Simulation summary

According to PBEsol, tetragonal CoNi4Ag3 (P4mm, no. 99) has a density of states within about 0.2 eV of the Fermi level of 1.081 states/eV per atom, a spin polarisation near the Fermi level of -66.34 % and a largest spin moment on one atom of 1.775 μB.
According to PET-OMat-S (machine-learned potential), tetragonal Cr5W2 (I4/mmm, no. 139) has a shear modulus (Hill average) of 106.8 GPa, a Young's modulus (Hill average) of 274.5 GPa, an elastic constant C11 of 388.1 GPa, an elastic constant C12 of 102.6 GPa, an elastic constant C13 of 134.4 GPa and an elastic constant C33 of 400.1 GPa.